At the r2SCAN+U+rVV10 level, lead copper chloride (Pb₂CuCl₆) in #14 shows an average Pb Bader charge of 1.37 e, an average Cu Bader charge of 1.01 e and an average Cl Bader charge of -0.63 e. At the r2SCAN+SOC level, rubidium silver cadmium selenide (RbAgCdSe₂) in #67 shows a spin splitting of the valence band of 0.00 meV, a k-linear spin-splitting coefficient of the valence band of 0.00 eV Å, an energy separation of the spin-split conduction bands of 0.00 meV and a conduction-band spin-splitting coefficient α of 0.00 eV Å. According to r2SCAN, MnCuZnGa in Pmmm has a d_NN(Cu–Zn) of 2.63 Å and a d_NN(Mn–Ga) of 2.63 Å. At the r2SCAN level, intermetallic TiRhSn in #194 shows a mean atomic volume of 17 Å^3/atom. At the r2SCAN+rVV10 level, potassium uranium titanium telluride (KUTiTe₅) in #51 shows a normalized first moment of the occupied Ti 3d projected density of states about E_F of -2.26 eV, a n(Te 5s) per atom summed over filled states of 1.8, a normalized first moment of the occupied Te 5s projected density of states about E_F of -11.04 eV, a n(Te 5p) per atom summed over filled states of 4.4 and a normalized first moment of the occupied Te 5p projected density of states about E_F of -2.61 eV. At the r2SCAN+U level, chromium molybdenum fluoride (Cr₂MoF₈) in #12 shows a magnetisation μ_0M of 0.34 T and a spin polarisation at the Fermi level of 100 %. According to r2SCAN, intermetallic Ru₅Rh in #38 has a real part of the dielectric constant at a wavelength of 633 nm of -0.74 and an imaginary part of the dielectric constant at a wavelength of 633 nm of 54. At the r2SCAN level, intermetallic Y₂Rh₃Sn₅ in #36 shows an elastic stiffness constant C11 of 180 GPa, an elastic stiffness constant C12 of 82.2 GPa, an elastic stiffness constant C13 of 93.7 GPa, an elastic stiffness constant C22 of 172 GPa, an elastic stiffness constant C23 of 65.6 GPa and an elastic stiffness constant C33 of 158 GPa. According to r2SCAN+rVV10 shifted to the HSE06 gap, Na₂Ca₃Br₆Cl₂ in #166 has a n_∞ of 1.68, an electronic part of the relative permittivity (ε_el) of 2.83, a real refractive index (589 nm) of 1.71, an optical birefringence (λ → ∞) of 0.002, a double refraction for 589 nm light of 0.002 and a constringence of 37. At the r2SCAN+rVV10 level, rock-salt KCl shows a mean K Bader volume of 21.3 Å^3 and a mean Cl Bader volume of 39.3 Å^3. According to r2SCAN, intermetallic La₂ZnGa₁₀ in #139 has a real part of the dielectric constant at a wavelength of 633 nm of -6.2 and an imaginary part of the dielectric constant at a wavelength of 633 nm of 28. At the r2SCAN+rVV10 level, yttrium scandium telluride (YScTe₂) in #166 shows a d_NN(Sc–Te) of 2.94 Å and a d_NN(Y–Te) of 3.06 Å. According to r2SCAN, Na3Ce2HfS6 in C2/m has a V_zz(Hf) of -5.72 ×10²¹ V/m², a hafnium electric field gradient (EFG) asymmetry parameter of 0.16, a magnitude of C_Q(Hf) of 466 MHz and a highest Hf NQR frequency of 99.7 MHz. According to r2SCAN+rVV10, rubidium potassium beryllium bromide (RbKBeBr₄) in #11 has a mean Rb Bader volume of 29.2 Å^3, a mean K Bader volume of 21.1 Å^3, a mean Be Bader volume of 2.1 Å^3 and a mean Br Bader volume of 40.3 Å^3. At the r2SCAN+rVV10 level, intermetallic MgBi₂ in #12 shows a formation enthalpy of 0.0 eV per atom. According to r2SCAN, intermetallic Sr₃Tl₅ in #63 has a mean atomic volume of 32 Å^3/atom. According to r2SCAN, NbV2Ga3 in Cmmm has a magnitude of C_Q(V) of 4.66 MHz and a highest V NQR frequency of 0.989 MHz. According to r2SCAN, uranium titanium germanide (U₃TiGe₅) in #193 has a total magnetic moment per atom of 0.2 Bohr magnetons per atom. According to r2SCAN, intermetallic HfTaW₄ in #216 has a real part of the dielectric constant at a wavelength of 633 nm of 16 and an imaginary part of the dielectric constant at a wavelength of 633 nm of 34. According to r2SCAN+rVV10, intermetallic SrLa₂Bi₉ in #123 has a d_NN(La–Bi) of 3.50 Å, a nearest-neighbour spacing d(Bi–Bi) of 3.51 Å and a d_NN(Sr–Bi) of 3.51 Å. According to r2SCAN, intermetallic MgCuGa in #74 has a magnitude of C_Q(Cu) of 12.3 MHz, a highest Cu NQR frequency of 6.17 MHz, a V_zz(Ga) of -3.28 ×10²¹ V/m², a gallium electric field gradient (EFG) asymmetry parameter of 1, a magnitude of C_Q(Ga) of 13.6 MHz and a highest Ga NQR frequency of 7.82 MHz. According to r2SCAN, strontium rhodium oxide (Sr₃RhO₆) in #148 has a d_NN(Rh–O) of 1.94 Å and a d_NN(Sr–O) of 2.46 Å. According to r2SCAN, TlHSeO₄ in #11 has a mean atomic volume of 15 Å^3/atom. According to r2SCAN, calcium actinium aluminum sulfide (CaAcAlS₄) in #11 has a d_NN(Al–S) of 2.20 Å, a d_NN(Ca–S) of 2.85 Å and a d_NN(Ac–S) of 2.90 Å. At the r2SCAN+U+rVV10 level, cobalt manganese oxide (Co₅MnO₁₂) in #12 shows a n(Co 3d) per atom summed over filled states of 6.9, a centroid of the occupied Co 3d PDOS (E_VBM = 0) of -3.56 eV, a n(Mn 3d) per atom summed over filled states of 4.8, a centroid of the occupied Mn 3d PDOS (E_VBM = 0) of -3.78 eV, a n(O 2p) per atom summed over filled states of 4.8 and a centroid of the occupied O 2p PDOS (E_VBM = 0) of -3.01 eV. At the r2SCAN level, zirconium vanadium platinum nitride (Zr₂VPtN) in #123 shows a formation enthalpy of -1.2 eV per atom. According to r2SCAN+rVV10, CsTlCu2I4 in I222 has a mean Cs Bader volume of 36.5 Å^3, a mean Tl Bader volume of 34.4 Å^3, a mean Cu Bader volume of 19.9 Å^3 and a mean I Bader volume of 48.0 Å^3. At the HSE06 level, TiGeMoO6 in P-31c shows a calculated band gap of 1.6 eV. At the r2SCAN+rVV10 level, yttrium ruthenium antimonide (Y₅RuSb₂) in #62 shows a formation enthalpy of -0.9 eV per atom. According to r2SCAN, Ni3SnTe5 in P2/m has a mean atomic volume of 22 Å^3/atom. According to r2SCAN, intermetallic La₅Ag₄Au in #123 has a formation enthalpy of -0.4 eV per atom. At the r2SCAN+U level, YMg30CrO32 in P4/mmm shows a d_NN(Mg–O) of 1.98 Å, a d_NN(Y–O) of 2.19 Å and a d_NN(Cr–O) of 2.26 Å.